r2SCAN+rVV10 predicts that tetragonal PbSnF₄ has an electron eff. mass (ab plane) of 0.49 m₀ and an electron effective mass along [001] of 2.6 m₀.